Simulation summary

Crystal & Symmetry & System & Method & E$_{surf}$ [J m-2] \\
\hline
Mg16TeSe12S3 & P63/mmc & (10-10) surface & DFT-r2SCAN & 0.7 \\
IrAs$_2$ (iridium diarsenide) & P2/c & (0 1 1) slab & DFT-r2SCAN & 1.2 \\